First-principles data

formula; case; method; remark; ¹⁷O NMR quadrupolar coupling parameter C_Q [MHz]
low-density non-crystalline InGaZnO₄ (mass density 5.53 g/cm³); "O atom (bonded to 1 Ga and 3 Zn; 3.57 Å from the defect) at an O vacancy holding one H (charge +1; as H on metal; the missing O was bonded to 1 In, 1 Ga and 1 Zn; nearest metals Zn at 1.9 Å, In at 2.1 Å, Ga at 2.7 Å, Zn at 3.4 Å and Zn at 3.4 Å)"; HSE06 on r²SCAN geometries; "such values missed their lab check; a learned potential made the glass; includes a lasting rearrangement of the glass"; 2.00